In₂GaSe₄, two-dimensional crystal
functional: PBE+D3(BJ)
remark: doubtful
workfunction: 4.1 eV

Pt₃Se₄Te₂, two-dimensional crystal
functional: LDA
remark: doubtful
workfunction: 5.1 eV

nickel(II) selenide (NiSe), two-dimensional crystal, under an in-plane biaxial strain of +4%
functional: revPBE
workfunction: 4.6 eV

tantalum(IV) selenide (TaSe₂), two-dimensional crystal, under an in-plane biaxial strain of -2%
functional: PBE
workfunction: 5.5 eV

PdTaNbS₆, two-dimensional crystal, under an in-plane biaxial strain of +2%
functional: PW91
workfunction: 5.6 eV

tungsten(IV) selenide (WSe₂), two-dimensional crystal
functional: PBE
workfunction: 4.9 eV

NiFePBr, two-dimensional crystal, +1.6% in-plane uniaxial strain perpendicular to the shortest lattice vector, other dimensions fixed
functional: r2SCAN
remark: doubtful
workfunction: 4.9 eV

MoReSe₄, two-dimensional crystal
functional: LDA
workfunction: 4.6 eV

TiPtSe₂Te₂, two-dimensional crystal, ε_xx = +4%, other strain components zero, x ∥ shortest lattice vector
functional: PBEsol
remark: doubtful
workfunction: 4.4 eV

H₂FeO₂, two-dimensional crystal, under an in-plane biaxial strain of -1%
functional: PBEsol
workfunction: 1.6 eV

Y3Se4, sheet
functional: rSCAN
remark: doubtful
workfunction: 5.3 eV

HfPbPBr, two-dimensional crystal
functional: LDA
workfunction: 4.3 eV

GeSSe, sheet, -2.4% uniaxial strain in its plane, at right angles to a shortest lattice vector
functional: PBE
remark: doubtful
workfunction: 5.5 eV

Sn₄Se₃STe₄, two-dimensional crystal, under an in-plane biaxial strain of +1%
functional: r2SCAN+D3(BJ)
remark: doubtful
workfunction: 5.7 eV

TiSnSe₄, two-dimensional crystal
functional: LDA
workfunction: 6.0 eV

Nb₂Mo₂S₅Se₃, two-dimensional crystal
functional: PBE
workfunction: 5.7 eV

ReSSe, sheet
functional: revPBE
remark: doubtful
workfunction: 4.1 eV

HfSeTe, two-dimensional crystal, lattice parameters set to MoSeTe values
functional: LDA
workfunction: 4.7 eV

ZrTe2, sheet, +1% uniaxial strain along a shortest lattice vector
functional: PBE
workfunction: 4.8 eV

MoTiSe₄, two-dimensional crystal, lattice parameters set to HfTiSe₄ values
functional: revPBE
workfunction: 5.1 eV

AlTaSe2Te2, sheet, -3% uniaxial strain along a shortest lattice vector
functional: PBEsol
workfunction: 4.7 eV

TaMoSeTe3, sheet, +1% uniaxial strain in its plane, at right angles to a shortest lattice vector
functional: PBEsol
remark: doubtful
workfunction: 4.9 eV

Ti2Cl3Br3, sheet
functional: PBEsol
remark: doubtful
workfunction: 5.1 eV

CrMoO6, sheet
functional: PBE
remark: doubtful
workfunction: 8.0 eV

TiSnS₂Se₂, two-dimensional crystal
functional: PBEsol
remark: doubtful
workfunction: 5.8 eV

TiSnS₄, two-dimensional crystal, under an in-plane biaxial strain of -1.2%
functional: PBE
workfunction: 6.3 eV

thallium phosphide (TlP), two-dimensional crystal
functional: PBEsol
workfunction: 5.3 eV

NbWZrS₆, two-dimensional crystal
functional: PBE
workfunction: 6.0 eV

TaMoSe₄, two-dimensional crystal, uniaxial ΔL/L_0 = -2% along the in-plane direction orthogonal to a shortest lattice vector
functional: r2SCAN
workfunction: 5.6 eV

ZrSnSe₄, two-dimensional crystal, uniaxial ΔL/L_0 = +4.8% along the in-plane direction orthogonal to a shortest lattice vector
functional: PBEsol
remark: doubtful
workfunction: 5.8 eV

niobium disulphide (NbS₂), two-dimensional crystal, lattice parameters set to MoS₂ values
functional: HSE06
remark: doubtful: this k-mesh is coarse for a metal
workfunction: 5.4 eV

VSnS2Se2, sheet
functional: PBE
remark: doubtful
workfunction: 5.5 eV